Computed values

Q: What does r2SCAN+rVV10 give for the (20-1) surface of Ag2InGaTe2Se2 [C2] (ending in AgGaSe2 over AgInTe2, from the bulk band edges)?
A: The electron affinity is 4.90 eV.

Task: estimate the HSE06 hybrid DFT result for the (010) Sr2Ga2S5 surface [No. 61] (terminated by S over S and 2 Sr, from the bulk band edges).
Answer: electron affinity 1.94 eV

Task: estimate the HSE06 hybrid DFT result for the (10-1) DyP5 surface [No. 11] (terminated by 2 P over DyP2, from the bulk band edges) (remark: 4f levels left out).
Answer: electron affinity 5.40 eV

Q: What does HSE06 hybrid DFT give for the (11-1) surface of AgGaTeSe [Cc] (ending in Ag over Se, from the bulk band edges)?
A: The electron affinity is 4.33 eV.

Q: What does HSE06 hybrid DFT give for the (101) CuZn2GaS4 surface [No. 121] (terminated by half a plane of Cu over S, from the bulk band edges)?
A: The electron affinity is 3.54 eV.

Q: What does r2SCAN meta-GGA give for the (011) CsNa2BO3 surface [No. 59] (terminated by CsNa over O, from the bulk band edges)?
A: The electron affinity is -1.40 eV.

Task: estimate the HSE06 hybrid DFT result for the (001) SbS2 surface [No. 12] (terminated by Sb over S, from the bulk band edges).
Answer: electron affinity 3.72 eV

Task: estimate the r2SCAN meta-GGA result for the (001) MgIn2O4 surface [No. 91] (terminated by half a plane of In over O, MgInO3, In, MgInO3, O, In and MgInO4, from the bulk band edges).
Answer: electron affinity 4.34 eV

Task: estimate the r2SCAN meta-GGA result for the (10-14) surface of Sr2NBr [R-3m] (ending in Sr over NBr, from the bulk band edges).
Answer: electron affinity 0.96 eV

Q: What does HSE06 hybrid DFT give for the (11-20) surface of Bi2NiTiO6 [R3] (ending in half a plane of O over O, from the bulk band edges)?
A: The electron affinity is 2.62 eV.

Q: What does HSE06 hybrid DFT give for the (101) Ba3TiO5 surface [No. 140] (terminated by half a plane of O over O and Ba, from the bulk band edges)?
A: The electron affinity is 0.79 eV.

Q: What does r2SCAN+rVV10 give for the (100) surface of Sn2OF2 [C2/m] (ending in Sn over 2 F, from the bulk band edges)?
A: The electron affinity is 2.43 eV.

Task: estimate the r2SCAN meta-GGA result for the (111) surface of NiGaCr4Se8 [F-43m] (ending in half a plane of Cr over Ga, from the bulk band edges).
Answer: electron affinity 4.62 eV

Task: estimate the r2SCAN meta-GGA result for the (100) LaAsS3 surface [No. 33] (terminated by S over S, from the bulk band edges).
Answer: electron affinity 4.21 eV

Q: What does r2SCAN+U give for the (011) Co2(TeO3)F2 surface [No. 62] (terminated by O over Te, from the bulk band edges)?
A: The electron affinity is 2.59 eV.

Q: What does r2SCAN meta-GGA give for the (210) cubic CaTiO3 surface (terminated by CaO over TiO2, from the bulk band edges)?
A: The electron affinity is 2.64 eV.

Task: estimate the r2SCAN meta-GGA result for the (010) surface of YAsP4 [P21/m] (ending in P over P and P, from the bulk band edges).
Answer: electron affinity 5.25 eV

Q: What does HSE06 hybrid DFT give for the (100) Ti3O3N2 surface [No. 63] (terminated by Ti3O3N2 over Ti3O3N2, from the bulk band edges)?
A: The electron affinity is 3.67 eV.

Q: What does r2SCAN meta-GGA give for the (110) surface of Yb2MgS4 [Fd-3m] (ending in YbMgS2 over YbS2, from the bulk band edges)?
A: The electron affinity is 5.77 eV.

Q: What does HSE06 hybrid DFT give for the (101) AgAsS surface [No. 62] (terminated by S over Ag, from the bulk band edges)?
A: The electron affinity is 4.43 eV.

Q: What does r2SCAN meta-GGA give for the (011) Y2WO6 surface [No. 19] (terminated by half a plane of O over half a plane of O and WO, from the bulk band edges)?
A: The electron affinity is 3.83 eV.

Task: estimate the r2SCAN meta-GGA result for the (0001) surface of CaCrTeO6 [P-31c] (ending in half a plane of Ca over 3 O, from the bulk band edges).
Answer: electron affinity 3.68 eV

Q: What does r2SCAN meta-GGA give for the (011) Ba2SnS3F2 surface [No. 62] (terminated by Ba over S, from the bulk band edges)?
A: The electron affinity is 2.41 eV.

Q: What does HSE06 hybrid DFT give for the (101) Sr2GaSbO6 surface [No. 87] (terminated by half a plane of Ga over O, from the bulk band edges)?
A: The electron affinity is 2.62 eV.